Calculations on MgZnO2 (Pmc21) with Ta on 6.25% of the Zn sites (1.3×10²¹ cm⁻³) (ordered alloy, periodic array of neutral dopants, at the undoped r2SCAN lattice, site symmetry m, no spin-orbit coupling) with TASK on r2SCAN geometries (remark: not checked against measurements; another form is close in energy, and other methods may prefer it; dopant states pin the Fermi level, so the carrier count is an estimate) yield a mean energy of the lowest Ta d level in the conduction band (above the valence band edge) of 4.89 eV, a bottom of the lowest Ta d level in the conduction band (above the valence band edge) of 4.79 eV, a top of the lowest Ta d level in the conduction band (above the valence band edge) of 4.92 eV, a filling of the lowest Ta d level in the conduction band of 4 % and a share on Ta of the lowest Ta d level in the conduction band of 75 %.